DFT results

Q: What does DFT-r2SCAN give for AgFeO₂ (silver iron oxide) (space group No. 15)?
A: The magnetic moment is 1.24 μB per atom.

Q: What does DFT-HSE06 give for a MnMgP(100) slab (space group No. 129) (7.4-Å-thick slab)?
A: The magnetic moment is 1.25 μB per atom.

Q: What does r²SCAN+rVV10 give for a Ni₂Co₃Fe₂(112̄0) slab (space group No. 160) (6.2-Å-thick slab)?
A: The magnetic moment is 1.88 μB per atom.

Q: What does DFT (LDA) give for a two-dimensional (2D) nanosheet of MnGa₂S₄ (manganese gallium sulfide) (space group No. 160) (2-layer)?
A: The magnetic moment is 0.59 μB per atom.

Task: estimate the DFT-r2SCAN result for Ga₈Co₄RuFe (space group No. 123) (remark: doubtful).
Answer: magnetic moment 0.06 μB per atom

Q: What does DFT-r2SCAN give for Pt₃FeMn₄ (space group No. 47)?
A: The magnetic moment is 2.44 μB per atom.

Q: What does vdW-DF2 give for Ni₂Ge₃O₈ (space group No. 12)?
A: The magnetic moment is 0.31 μB per atom.

Task: estimate the r²SCAN+rVV10 result for a two-dimensional (2D) nanosheet of Bi₂NiF₈ (space group No. 12) (2-layer) (remark: not the ground state).
Answer: magnetic moment 0.18 μB per atom

Task: estimate the DFT-r2SCAN result for a RhMnCaP₂(100) slab (space group No. 119) (5.9-Å-thick slab).
Answer: magnetic moment 0.69 μB per atom

Task: estimate the DFT-r2SCAN result for a Ni₂Co(001) slab (space group No. 141) (5.2-Å-thick slab).
Answer: magnetic moment 1.15 μB per atom

Task: estimate the HISS result for a MnCuSrTe₃(001) slab (space group No. 11) (9.0-Å-thick slab).
Answer: magnetic moment 0.69 μB per atom

Task: estimate the HISS result for the (100) surface of beta-RbCrCl3 (space group C2/m) (18.0 Å film) (remark: not the ground state).
Answer: magnetic moment 0.80 μB per atom

Q: What does DFT-PBEsol give for an Au₅Pd₆Fe(010) slab (space group No. 65) (6.0-Å-thick slab)?
A: The magnetic moment is 0.41 μB per atom.

Q: What does HISS give for the (0001) face of Co (cobalt metal) (space group No. 191) (5.6-Å-thick slab) (remark: doubtful: the cells may be in different spin or electronic states, so their differences needn't come from the stated change)?
A: The magnetic moment is 1.86 μB per atom.

Q: What does DFT-PBEsol give for PdNi₄Fe₃ (space group No. 65)?
A: The magnetic moment is 1.38 μB per atom.

Task: estimate the DFT (LDA) result for a CoAs₂O₆(112̄0) slab (space group No. 162) (9.6-Å-thick slab) (remark: not the ground state).
Answer: magnetic moment 0.33 μB per atom